{"formula": "La6GaFeO2", "sg": "#225", "xc": "PBEsol+SOC", "remark": "not the ground state; doubtful: the cell and its end members may not have kept one structure", "energy of mixing from La3GaO and La3FeO in the Pm-3m structure [meV/atom]": 9.070}